Calculated properties

formula	space group	case	method	remark	bulk resistivity at room temperature [μΩ cm]	measured
L12 TiPd3	Pm-3m	-0.8% uniaxial strain along [001]	GGA-PBEsol	-	11.6	-
B2 RhAl	Pm-3m	at 3 GPa	r2SCAN meta-GGA	-	4.0	-
A15 Mo3Al	No. 223	pressurized to 12 GPa	GGA-PBEsol	-	15.6	Mo3Al (Pm-3n) at ambient pressure: resistivity 45.9 μΩ cm (293 K)
tetragonal LaRh2B2C	No. 139	-	GGA-PBEsol	-	17.0	-
rhombohedral W3Re2	No. 166	-	GGA-PBEsol	-	14.4	-
cubic RuPtAgGa	No. 216	lattice fixed to that of RuPtAgAl	GGA-PBEsol	-	21.4	-
AlB2-type ZrB2	P6/mmm	-	GGA-PBEsol	-	4.8	resistivity 9.2 μΩ cm (hexagonal)
cubic Pd	No. 225	+2.4% axial strain in the [001] direction	r2SCAN meta-GGA	-	10.0	unstrained Pd (fcc, Fm-3m): resistivity 10.5 μΩ cm (273 K, conductivity)
cubic IrSn2	No. 225	-	GGA-PBEsol	-	16.0	-
orthorhombic Mo3Ag	No. 65	-	GGA-PBEsol	-	13.2	-
hexagonal CaPt5	No. 191	-	GGA-PBEsol	doubtful	16.2	-
cubic Laves phase LaPt2	-	-	r2SCAN meta-GGA	-	27.1	-